DFT results

MgAg2GeO4 (space group I-4, #82) by r2SCAN (remark: signs depend on the cell's orientation) => piezoelectric stress coefficient (e14) 0.46 C/m², piezoelectric stress coefficient (e15) -0.04 C/m², piezoelectric stress coefficient (e31) -0.27 C/m², piezoelectric stress coefficient (e36) 0.21 C/m²
NiVB2O6 (space group P-1, #2) by r²SCAN+U => highest phonon frequency 1376 cm-1, highest longitudinal phonon frequency at gamma 1376 cm-1, mean phonon frequency 547 cm-1, Debye temperature of the mean phonon frequency 1049 K, widest phonon gap 205 cm-1, zero point energy 101.7 meV/atom
Ca6SeS5 (space group C2/m), at 300 K by r2SCAN => lattice thermal conductivity 10 W/(m K), isotopically pure lattice thermal conductivity 11 W/(m K), lattice thermal conductivity in 100 nm grains 6.1 W/(m K), lattice thermal diffusivity 6.3 mm²/s, isochoric heat capacity 1.63 MJ/(m³ K), heat capacity weighted anharmonic linewidth percent of frequency 0.72
In2AlVO6 (space group R3), at 300 K by r²SCAN+U => frequency below which heat is carried in 100 nm grains (50%) 87 cm-1, frequency below which heat is carried in 100 nm grains (90%) 240 cm-1
MgSeO3·2H2O (space group P2_1/c, #14), p-type conduction by HSE06 + spin-orbit coupling (remark: The holes are so heavy that they may hop rather than move in bands, which the calculation assumes) => Seebeck coefficient at 900 K (doping 1e+18 per cm³) 825 μV/K, Seebeck coefficient at 900 K (doping 1e+19 per cm³) 627 μV/K, Seebeck coefficient at 900 K (doping 1e+20 per cm³) 428 μV/K, Seebeck coefficient at 900 K (doping 1e+21 per cm³) 230 μV/K
4H-zinc(II) sulfide (space group P6_3mc, #186), at 600 K by r2SCAN => median free path (heat carriers) 130 nm, median speed (heat carriers) 2.7 km/s, median lifetime (heat carriers) 44 ps
ordered Hf0.5Ti0.5S3 (space group Pm, #6), at 300 K by r²SCAN+rVV10 => median speed (heat carriers along the best direction) 2.6 km/s, median lifetime (heat carriers along the best direction) 15 ps
V3CrGaSe8 (space group R3m, #160), at 600 K by r2SCAN => frequency below which heat is carried in 100 nm grains (50%) 50 cm-1, frequency below which heat is carried in 100 nm grains (90%) 90 cm-1